Computed values

| Formula | Case | Theory | ¹⁷O quadrupole coupling constant [MHz] | Voronoi spin population of the atom [electrons] |
|---|---|---|---|---|
| sapphire (Al2O3) | substitutional iridium on the aluminum site (Ir_Al), charge -1, spin 1/2, about C1 symmetry, nucleus: O with 4 Al at 1.85 to 2.01 Å, 4.75 Å from the atom with the most spin | r2SCAN on HSE06 geometries | 3.20 | 0.007 |